First-principles data

| crystal | symmetry | system | method | remark | result |
|---|---|---|---|---|---|
| Cs₂CdPb | Cmcm | - | HSE | - | computed band gap 0.56 eV |
| Ag₆Cu | R3̄ | (112̄0) face, 11.2 Å film | LDA | - | work function 4.44 eV |
| CuC2NH2Br | P-1 | sheet, 2 layers | r2SCAN+D3(BJ) | - | cleavage energy 0.29 J/m2 |
| FeZn₃ | I4/mmm | - | HSE | - | computed band gap 0.00 eV |
| Mg₃Ir₂ZnSi₂ | P3m1 | neutral Mg-on-Ir antisite (Mg_Ir) (site 2 of 2), 32-atom cell, from the pure elements | r2SCAN+SOC | - | defect formation energy 3.84 eV |
| CdSnAsSb | I2₁2₁2₁ | - | TM | doubtful: it includes the strain energy of another functional's geometry | energy of formation 0.01 eV/atom |
| ordered Si₀.₅Ge₀.₅ | Pnnm | (001) face, 7.9 Å film, hydrogen-capped | LDA | - | electron affinity 3.34 eV |
| LiC₂HO₂ | P1̄ | - | GW (G₀W₀@r2SCAN) | - | computed widest gap near the Fermi level 6.356 eV; computed gap between filled and empty levels 6.356 eV |